Simulation summary

At the r2SCAN level, the Shockley partial of 90° character in InAs (indium(III) arsenide) (space group F-43m) (Burgers vector 1/6⟨112⟩, line along ⟨110⟩, glide plane (111), core structure: glide set, with the double-period reconstruction, dipole array with cores 21 Å apart) (remark: not checked against measurements) shows a d_min(In-As) at the As core of 2.58 angstrom, a length of the most extended indium–arsenic bond at the arsenic core of 2.77 angstrom and a d(As-As) at the As core of 2.49 angstrom.